Computed values

RPBE predicts that a Rh monomer on Ni(100) has a nearest-neighbor Ni distance at the saddle point of the minimum-barrier hop of 2.29 Å, a height above the topmost atom of the clean surface at the saddle point of the lowest-barrier hop of 1.78 Å, a Bader charge at the transition state for the most favourable hop of -0.12 e and an absolute value of the Hirshfeld-projected spin moment on the adatom, easiest-hop TS of 1.28 Bohr magnetons.